{"formula": "InAl2As3", "sg": "Cmc21", "xc": "r²SCAN+rVV10", "density ρ [g/cm³]": 4.48, "signed distance to the hull of all other phases (positive above) [meV/atom]": 5, "cohesive energy E_c [eV atom⁻¹]": 3.74}
{"formula": "Sr4Fe4O11", "sg": "Cmmm", "xc": "r²SCAN+U", "density ρ [g/cm³]": 5.37, "signed distance to the hull of all other phases (positive above) [meV/atom]": -9}
{"formula": "RbPtCu5AlAs2", "sg": "P3m1", "xc": "DFT-r2SCAN", "density ρ [g/cm³]": 7.33, "signed distance to the hull of all other phases (positive above) [meV/atom]": 61, "cohesive energy E_c [eV atom⁻¹]": 3.84, "D(E_F) [per eV per atom]": 0.19}
{"formula": "Ag3WAsSe3", "sg": "R3m", "xc": "r²SCAN+rVV10", "density ρ [g/cm³]": 6.10, "cohesive energy E_c [eV atom⁻¹]": 3.68}
{"formula": "Nb29Se6S4", "sg": "C2/m", "xc": "DFT-r2SCAN", "density ρ [g/cm³]": 7.40, "signed distance to the hull of all other phases (positive above) [meV/atom]": 20, "cohesive energy E_c [eV atom⁻¹]": 5.99, "D(E_F) [per eV per atom]": 0.66}
{"formula": "KCuHfSe3", "sg": "Pnma", "xc": "DFT-r2SCAN", "density ρ [g/cm³]": 5.77, "signed distance to the hull of all other phases (positive above) [meV/atom]": -30, "cohesive energy E_c [eV atom⁻¹]": 4.42}
{"formula": "Ni6Ag3Zn2In13", "sg": "P3m1", "xc": "DFT-r2SCAN", "density ρ [g/cm³]": 8.33, "cohesive energy E_c [eV atom⁻¹]": 3.08, "D(E_F) [per eV per atom]": 0.34}
{"formula": "Ba2In2Se5", "sg": "Pbca", "xc": "r²SCAN+rVV10", "density ρ [g/cm³]": 5.40, "signed distance to the hull of all other phases (positive above) [meV/atom]": -13, "cohesive energy E_c [eV atom⁻¹]": 4.10}
{"formula": "Sc2SiAs", "sg": "Cmcm", "xc": "DFT-r2SCAN", "density ρ [g/cm³]": 4.12, "signed distance to the hull of all other phases (positive above) [meV/atom]": 31, "cohesive energy E_c [eV atom⁻¹]": 5.10, "D(E_F) [per eV per atom]": 0.30}
{"formula": "Er3WN3", "sg": "P4/nmm", "xc": "DFT-r2SCAN", "density ρ [g/cm³]": 12.06, "signed distance to the hull of all other phases (positive above) [meV/atom]": 72, "D(E_F) [per eV per atom]": 0.15}
{"formula": "YSiTe3", "sg": "R-3", "xc": "DFT-r2SCAN", "density ρ [g/cm³]": 4.76, "signed distance to the hull of all other phases (positive above) [meV/atom]": 9, "cohesive energy E_c [eV atom⁻¹]": 4.04}
{"formula": "Sc2ZrO5", "sg": "Cmcm", "xc": "DFT-r2SCAN", "density ρ [g/cm³]": 4.01, "signed distance to the hull of all other phases (positive above) [meV/atom]": 20, "cohesive energy E_c [eV atom⁻¹]": 7.29}
{"formula": "Zr2NbCTe", "sg": "Cmcm", "xc": "DFT-PBEsol", "density ρ [g/cm³]": 7.82, "signed distance to the hull of all other phases (positive above) [meV/atom]": 69, "D(E_F) [per eV per atom]": 0.59}
{"formula": "Co3Ir2Ga4Al", "sg": "C2/m", "xc": "DFT-r2SCAN", "density ρ [g/cm³]": 11.45, "signed distance to the hull of all other phases (positive above) [meV/atom]": 44, "cohesive energy E_c [eV atom⁻¹]": 4.73, "D(E_F) [per eV per atom]": 0.27}
{"formula": "manganese arsenide", "sg": "P63/mmc", "observed": "MnAs (phase not stated): density 6.18 g/cm³ (hexagonal)", "xc": "DFT-r2SCAN", "density ρ [g/cm³]": 6.03, "signed distance to the hull of all other phases (positive above) [meV/atom]": 30, "cohesive energy E_c [eV atom⁻¹]": 3.47, "D(E_F) [per eV per atom]": 0.30}
{"formula": "Mg2SiS4", "sg": "Fd-3m", "xc": "r²SCAN+rVV10", "density ρ [g/cm³]": 2.61, "signed distance to the hull of all other phases (positive above) [meV/atom]": 130, "cohesive energy E_c [eV atom⁻¹]": 4.17}
{"formula": "KBiNiO3", "sg": "P21/m", "xc": "DFT-r2SCAN", "density ρ [g/cm³]": 6.07, "signed distance to the hull of all other phases (positive above) [meV/atom]": 140, "cohesive energy E_c [eV atom⁻¹]": 3.95}
{"formula": "hafnium", "sg": "I-43d", "observed": "Hf (P63/mmc): cohesive energy 148.5 kcal/mol (298 K); Hf (α, P63/mmc): density 13.3 g/cm³", "xc": "DFT-r2SCAN", "density ρ [g/cm³]": 13.22, "signed distance to the hull of all other phases (positive above) [meV/atom]": 113, "cohesive energy E_c [eV atom⁻¹]": 6.25, "D(E_F) [per eV per atom]": 1.44}
{"formula": "YbCu7Mn4AlGe3Se16", "sg": "P1", "xc": "DFT-HSE06", "density ρ [g/cm³]": 5.17, "signed distance to the hull of all other phases (positive above) [meV/atom]": 36}
{"formula": "Li3Ir8Ge5", "sg": "Pm-3m", "xc": "DFT-PBEsol", "density ρ [g/cm³]": 15.31, "signed distance to the hull of all other phases (positive above) [meV/atom]": 52, "D(E_F) [per eV per atom]": 0.25}
{"formula": "PrOsSi", "sg": "Pnma", "xc": "DFT-r2SCAN", "density ρ [g/cm³]": 10.35, "signed distance to the hull of all other phases (positive above) [meV/atom]": 124, "D(E_F) [per eV per atom]": 0.73}
{"formula": "BaSrCdTe3", "sg": "Pnma", "xc": "r²SCAN+rVV10", "density ρ [g/cm³]": 5.55, "signed distance to the hull of all other phases (positive above) [meV/atom]": 44, "cohesive energy E_c [eV atom⁻¹]": 3.69}
{"formula": "YMgAl", "sg": "P-62m", "xc": "DFT-r2SCAN", "density ρ [g/cm³]": 3.27, "signed distance to the hull of all other phases (positive above) [meV/atom]": -18, "cohesive energy E_c [eV atom⁻¹]": 3.51, "D(E_F) [per eV per atom]": 0.16}
{"formula": "B2 RhIn", "xc": "r²SCAN+rVV10", "density ρ [g/cm³]": 11.12, "signed distance to the hull of all other phases (positive above) [meV/atom]": -55, "cohesive energy E_c [eV atom⁻¹]": 4.77, "D(E_F) [per eV per atom]": 0.63}
{"formula": "bismuth monotelluride", "sg": "P-3m1", "observed": "density 8.16 g/cm³ (tsumoite, measured specific gravity)", "xc": "r²SCAN+rVV10", "density ρ [g/cm³]": 8.00, "signed distance to the hull of all other phases (positive above) [meV/atom]": 4, "cohesive energy E_c [eV atom⁻¹]": 2.75, "D(E_F) [per eV per atom]": 0.02}
{"formula": "LiHgBO3", "sg": "C2/c", "xc": "DFT-r2SCAN", "density ρ [g/cm³]": 6.32, "signed distance to the hull of all other phases (positive above) [meV/atom]": 44, "cohesive energy E_c [eV atom⁻¹]": 4.59}
{"formula": "chromium molybdate", "sg": "C2/c", "xc": "r²SCAN+U", "density ρ [g/cm³]": 3.42, "signed distance to the hull of all other phases (positive above) [meV/atom]": -21}
{"formula": "Ba3Ho2O5Cl2", "sg": "I4/mmm", "xc": "DFT-r2SCAN", "density ρ [g/cm³]": 6.15, "signed distance to the hull of all other phases (positive above) [meV/atom]": -3}
{"formula": "cubic double perovskite Ba2ScTaO6", "xc": "DFT-r2SCAN", "density ρ [g/cm³]": 7.09, "signed distance to the hull of all other phases (positive above) [meV/atom]": -104, "cohesive energy E_c [eV atom⁻¹]": 6.79}
{"formula": "Bi12MnO20", "sg": "I222", "xc": "DFT-r2SCAN", "density ρ [g/cm³]": 9.03, "signed distance to the hull of all other phases (positive above) [meV/atom]": 19, "cohesive energy E_c [eV atom⁻¹]": 3.98}
{"formula": "Cs2YSb4O12F", "sg": "R-3", "xc": "r²SCAN+rVV10", "density ρ [g/cm³]": 5.23, "signed distance to the hull of all other phases (positive above) [meV/atom]": 54, "cohesive energy E_c [eV atom⁻¹]": 4.70}
{"formula": "W9Si18H", "sg": "I-4m2", "case": "without spin polarization", "xc": "DFT-r2SCAN", "density ρ [g/cm³]": 9.83, "cohesive energy E_c [eV atom⁻¹]": 5.84, "D(E_F) [per eV per atom]": 0.168}